Calculated properties

1. AlBN2 (Pc), (010) surface, 5.6 Å film: TM (remark: doubtful: it includes the strain energy of another functional's geometry) E_surf 2.5 J/m2
2. Zn3S2Se (P31m), (10-10) surface, 17.3 Å film: LDA (remark: doubtful: it includes the strain energy of another functional's geometry) E_surf 0.5 J/m2